Calculated properties

surface reaction TaCl* + H* → Ta* + HCl* on the Al-terminated Al₃Ta(110) surface / rev-vdW-DF2 / Ta-Cl distance in the transition state (breaking bond): 4.04 Å / Cl-H distance in the transition state (forming bond): 1.34 Å / magnitude of the transition state's imaginary frequency (rigid slab): 22 cm-1 / net Bader charge on the adsorbate in the transition state: -0.57 e / zero-point correction to the forward barrier: 0.00 eV